Computed values

| Formula | Space group | System | Functional | Result |
|---|---|---|---|---|
| Na6SiWO8 | P2, No. 3 | biaxial ε_∥ = -1%, (100) plane | PET-OMAD-S (machine-learned potential) | energy relative to the unstrained cell 1.007 meV/atom; mean in-plane stress, positive in tension -1.395 GPa |
| calcium hydride bromide | P4/nmm, No. 129 | +2% equibiaxial strain in (001), other strain components zero | hybrid DFT (HSE06) | calculated band gap 5.02 eV |